Computed values

Formula  System  Theory  Remark  Result
1T-hafnium disulphide  point defect Mg_Hf  DD-RSH-CAM  a further charge may be stable  most positive stable charge state 0.00 e; lowest stable charge state q -2 e
amorphous oxide of Ga and Zn in the atomic ratio 1:2  Zn atom (neighbours O at 1.92, 2.01 and 2.03 Å; H at 1.61 Å; nearest metal Zn at 2.78 Å; 1.61 Å from the defect) at an O vacancy holding one H (charge 0; as H on metal; the missing O was bonded to 1 Ga and 3 Zn; nearest metals Ga at 2.0 Å, Zn at 2.0 Å, Zn at 2.3 Å, Zn at 2.6 Å and Ga at 3.5 Å)  DFT-r2SCAN  a learned potential made the glass; this form is never the stable one in HSE06  N_s↑ − N_s↓ in the atom's PAW sphere 0.006 electrons; p-electron spin moment of the atom within its PAW sphere 0.007 electrons; d contribution to the atomic spin moment inside the PAW sphere 0.003 electrons